| Compound | Symmetry | Case | Method | Remark | Result |
|---|---|---|---|---|---|
| 4H-SiC | P6₃mc, no. 186 | substitutional Al on the Si site (Al_Si), 4H polytype, -1 charge state, Si site with 4 C neighbors at 1.89–1.90 Å | DFT-r2SCAN | - | C Bader charge (mean of 4 atoms, 2.0 Å from defect centre) -2.79 e; Si Bader charge (mean of 11 atoms, 3.1 Å from defect centre) 2.73 e |
| bare MgO(100) | - | C atom (bonded to 2 H, C and Zn; one of 2 alike) of intact adsorbed ZnEt2, coverage 0.71 per nm² | r2SCAN on r2SCAN+rVV10 geometries | - | ground-state QTAIM charge of C -0.36 e; Q_Bader of C (final state, incl. core-hole charge) -1.16 e; core-hole-induced increase in the adsorbate's Bader electron count (overestimates CT) 0.13 |
| TiN(111), with a full layer of O in the places of the next N, and H on one O in three | - | C atom (in C4H12N, which has no bond to the surface; bonded to 3 H and C) of reacted BuNH2 (turned into C4H12N (with H from the slab, with no bond to the surface)), coverage 1.08 per nm² | r2SCAN on r2SCAN+rVV10 geometries | an idealized termination; other products may be lower | ground-state QTAIM charge of C -0.01 e |
| amorphous Si₃N₄ surface with 4.3 NH₂ and 4.3 NH groups per nm² | - | C atom (bonded to 3 H and N; one of 2 alike) of intact adsorbed HNMe2, 0.86 nm⁻² coverage | r2SCAN on r2SCAN+rVV10 geometries | one small patch, and a learned potential made the glass; the surface is metastable, as it has a lower form | ground-state QTAIM charge of C 0.30 e; Q_Bader of C (final state, incl. core-hole charge) -0.77 e; core-hole-induced increase in the adsorbate's Bader electron count (overestimates CT) 0.14; difference between the highest and lowest initial-state C 1s shifts of like atoms 0.22 eV |
| bare TiSi₂ (001) substrate (C54 phase) | - | C atom (bonded to H and 2 C, and to Ti of the surface; one of 4 alike) of intact adsorbed CoCp2, 0.64 nm⁻² coverage | r2SCAN on r2SCAN+rVV10 geometries | the thin slab distorts; the surface is metastable, as it has a lower form; partly dissociated, with a bond stretched by over 18% | ground-state QTAIM charge of C -0.13 e; Q_Bader of C (final state, incl. core-hole charge) -1.27 e; core-hole-induced increase in the adsorbate's Bader electron count (overestimates CT) 0.74; difference between the highest and lowest initial-state C 1s shifts of like atoms 0.13 eV |
| clean (111) surface of copper | - | C atom (in C5H5; bonded to H and 2 C, and to Cu of the surface; one of 4 alike) of the adsorbed product of the step RuCp2 → Ru(C5H5)* + C5H5*, 1.14 nm⁻² coverage | r2SCAN on r2SCAN+rVV10 geometries | the product may have lower forms | ground-state QTAIM charge of C -0.16 e; Q_Bader of C (final state, incl. core-hole charge) -1.27 e; core-hole-induced increase in the adsorbate's Bader electron count (overestimates CT) 0.73; difference between the highest and lowest initial-state C 1s shifts of like atoms 0.19 eV |
| p(2×2)-O/Ir(111) (0.25 ML, fcc hollow) | - | C atom (bonded to 3 H and Si; C-Si 1.86 Å; one of 3 alike) of intact adsorbed SiMe4, 0.98 nm⁻² coverage | r2SCAN on r2SCAN+rVV10 geometries | the hole is probably overscreened in this small cell | Q_Bader of C (final state, incl. core-hole charge) -1.39 e; core-hole-induced increase in the adsorbate's Bader electron count (overestimates CT) 0.23 |
| clean (100) surface of silicon with p(2×2) ordering of buckled dimers | - | C atom (bonded to H and 2 O, and to Si of the surface) of intact adsorbed HCOOH, 0.85 nm⁻² coverage | r2SCAN on r2SCAN+rVV10 geometries | at best metastable, as a reacted form is lower | ground-state QTAIM charge of C 0.46 e; Q_Bader of C (final state, incl. core-hole charge) -0.24 e; core-hole-induced increase in the adsorbate's Bader electron count (overestimates CT) 0.42 |
| bare W(110) | - | C atom (in C2H6Si; bonded to 3 H and Si) of the adsorbed product of the step SiMe3* → SiMe2* + Me* (earlier: SiMe3(NMe2) dissociates at its bond to NMe2), coverage 0.88 per nm² | r2SCAN on r2SCAN+rVV10 geometries | the product may have lower forms | ground-state QTAIM charge of C -0.74 e; Q_Bader of C (final state, incl. core-hole charge) -1.35 e; core-hole-induced increase in the adsorbate's Bader electron count (overestimates CT) 0.74 |
| gaseous cyclohexene | - | C atom (bonded to H and 2 C; one of 2 alike), isolated molecule | r2SCAN on r2SCAN+rVV10 geometries | - | ground-state QTAIM charge of C -0.18 e; Q_Bader of C (final state, incl. core-hole charge) -1.21 e |
| Ru(0001)-p(2×2)-O (θ = 1/4, hcp sites) | - | C atom (in C9H9O3Ru; bonded to 3 C and Ru; one of 2 alike) of the adsorbed product of the step Ru(dmbd)(CO)3 → C9H9O3Ru* + H* (Ru(dmbd)(CO)3 dissociates at a C-H bond of one of the diene's methyls; dmbd = 2,3-dimethylbutadiene), 0.99 nm⁻² coverage | r2SCAN on r2SCAN+rVV10 geometries | the product may have lower forms | ground-state QTAIM charge of C -0.16 e; Q_Bader of C (final state, incl. core-hole charge) -1.20 e; core-hole-induced increase in the adsorbate's Bader electron count (overestimates CT) 0.84; difference between the highest and lowest initial-state C 1s shifts of like atoms 0.12 eV |
| H:Si₀.₅Ge₀.₅(100)-(2×1) with both atoms of every dimer singly H-terminated | - | C atom (in C2H5O; bonded to 3 H and C) of reacted MeCHO (turned into C2H5O (with H from the slab, on Si)), 0.82 nm⁻² coverage | r2SCAN on r2SCAN+rVV10 geometries | one random arrangement of the alloy; other products may be lower | ground-state QTAIM charge of C 0.08 e; Q_Bader of C (final state, incl. core-hole charge) -1.07 e; core-hole-induced increase in the adsorbate's Bader electron count (overestimates CT) 0.11 |